Computed values

CuAu-I ordered In0.5Ga0.5As [#115], platinum dopant on a gallium site (Pt(Ga)), an ordered alloy, in its lowest form at each charge by HSE (remark: not checked against measurements) => ΔV_rel (q = -1, E_F = E_V) -3.6 Å3, V_rel (q = -1, E_F = CBM) -20.2 Å3, linear strain dependence of the formation energy under in-plane biaxial tension on (001), defect charge -1, Fermi level pinned at the valence band edge -83 meV/%, uniaxial-stress strain coefficient of the formation energy along [100], indexed in the tetragonal cell, tensile strain positive, q = -1, Fermi energy at the valence-band edge -41 meV/%
wurtzite zinc(II) oxide [#186], sulfur dopant on an oxygen site (S(O)), charge +1, spin 1/2, about C1 symmetry, nucleus: S with 4 Zn at 2.26 to 2.28 Å, part of the defect and with the most spin by r²SCAN on HSE06 geometries (remark: this charge is never the stable one; not fully relaxed; probably depends on the cell's size; sensitive to the k-mesh) => ³³S NQCC -5.80 MHz, ∫(ρ↑ − ρ↓) dV over the atom's Voronoi cell 0.102 electrons
3rd TS of Ge-O scission in GeO2 wet etching (etchant H3PO4, water solvent, cluster model Ge(OH)3-OGe(OH)3), 4 further explicit waters, etchant at 1 mol/L, associative path; at this point: Ge-O breaks by ωB97M-V/SMD//B3LYP-D4 => Ge-O WBO (bond to leaving group) 0.12, intrinsic atomic orbital partial charge on the central germanium atom 1.79 e, IAO charge on the leaving O -0.85 e
reaction [Pt(C3H4N2)(H2O)3]²⁺ + C3H4N2 ⇌ [Pt(C3H4N2)2(H2O)2]²⁺ + H2O in aqueous solution, ligand, in any protonation state: pyrazole by PBE0-D3(BJ)/SMD//B3LYP-D4 with no outer waters (remark: the same calculation in ωB97M-V/SMD missed its lab check; the method's mean absolute error on like measurements is 10.0 log units) => binding constant expressed as log10 K at 25 °C 14.0
the reaction CO* → C* + O* on Mo(110) precovered with 10.7 F per nm², 1.12 nm² cell by optB88-vdW//rev-vdW-DF2 (remark: not checked against measurements; the layer rearranges into a higher form than its reference, and a lower one may exist; the layer has a lower arrangement that the search missed) => ΔE_rxn (species adsorbed separately) -1.68 eV
BN [F-43m], B on N's site, net spin 1 μB at charge -1 and 0 μB at charge -2 by r²SCAN (remark: such values missed their lab check) => ΔE_rel at q = -1, initial geometry q = -2 0.71 eV, S (q = -1, from the q = -2 geometry) 5.7, effective phonon energy at charge -1, -1/-2 configuration coordinate 116 meV, ΔE_rel at q = -2, initial geometry q = -1 0.77 eV, S (q = -2, from the q = -1 geometry) 5.9, effective phonon energy at charge -2, -1/-2 configuration coordinate 126 meV
gaseous CuCp(PF3), name: (cyclopentadienyl)(trifluorophosphine)copper by G0W0@ωB97X-D3(BJ)//ωB97X-D3(BJ) (remark: not checked against measurements) => E_B of occupied level 1 (numbered from the HOMO, degenerate levels grouped) 8.1 eV, E_B of occupied level 2 (numbered from the HOMO, degenerate levels grouped) 10.2 eV, E_B of occupied level 3 (numbered from the HOMO, degenerate levels grouped) 10.6 eV, E_B of occupied level 4 (numbered from the HOMO, degenerate levels grouped) 11.1 eV, E_B of occupied level 5 (numbered from the HOMO, degenerate levels grouped) 12.9 eV, E_B of occupied level 6 (numbered from the HOMO, degenerate levels grouped) 12.9 eV
indium(III) arsenide [#216], in uniaxial strain normal to (110), lateral lattice held by r²SCAN => tensile Cauchy stress σ at a strain of 18% 10.7 GPa, tensile Cauchy stress σ at a strain of 21% 11.2 GPa, tensile Cauchy stress σ at a strain of 24% 11.3 GPa, tensile Cauchy stress σ at a strain of 27% 11.3 GPa, tensile Cauchy stress σ at a strain of 30% 11.1 GPa